* Ag3 Au1 Pd6 Sn2 (space group Cm): r²SCAN avg. distance from Ag to its 12 NNs 2.872 angstrom, avg. distance from Au to its 12 NNs 2.874 angstrom
* Ag3 Al4 Zn5 (space group Cm): GGA-PBEsol avg. distance from Ag to its 12 NNs 2.810 angstrom, avg. distance from Zn to its 12 NNs 2.802 angstrom
* Ag2 K3 Na1 Te3 (space group Amm2): r²SCAN avg. distance from Ag to its 12 NNs 3.457 angstrom
* Ag1 Au2 Lu3 Pd6 (space group C2/m): r²SCAN avg. distance from Ag to its 12 NNs 2.901 angstrom, avg. distance from Au to its 12 NNs 2.897 angstrom
* Ag1 Al4 Co4 Cu1 (space group Pm): GGA-PBEsol avg. distance from Ag to its 12 NNs 2.695 angstrom, avg. distance from Cu to its 12 NNs 2.652 angstrom
* Cu6Ag2Ge (space group Imm2): r²SCAN avg. distance from Ag to its 12 NNs 2.703 angstrom